[r2SCAN meta-GGA] AsCu2LiS4(110) slab in I-4: surface formation energy = 0.49 J/m^2
[r2SCAN meta-GGA] CGaMo2 MAX phase(10-11) slab in P63/mmc: surface formation energy = 1.95 J/m^2
[r2SCAN meta-GGA] PdTi8As4Te8 in P3m1, (0001) surface: surface formation energy = 0.18 J/m^2
[r2SCAN meta-GGA] N8Sc6W(100) slab in Fm-3m: surface formation energy = 1.22 J/m^2
[r²SCAN+rVV10] marshite (CuI), (331) face: surface formation energy = 0.30 J/m^2
[r²SCAN+rVV10] Ac2Ba2GeSSe2(100) slab in Pmma: surface formation energy = 0.54 J/m^2
[r2SCAN meta-GGA] Al2S4Sn(110) slab in I422: surface formation energy = 0.13 J/m^2
[r²SCAN+rVV10] HfSe2I2 in C2/m, (001) surface: surface formation energy = 0.11 J/m^2
[r2SCAN meta-GGA] Li13N12Zn11(10-1) slab in P1: surface formation energy = 1.10 J/m^2
[r²SCAN+rVV10] As2K2Pd(210) slab in Cmcm (remark: perhaps lowered by a distortion): surface formation energy = 0.34 J/m^2
[r2SCAN meta-GGA] Al2CuRu(102) slab in P4/mmm: surface formation energy = 1.91 J/m^2
[r2SCAN meta-GGA] Hf3Zr2N4 in C2/m, (31-2) surface: surface formation energy = 1.63 J/m^2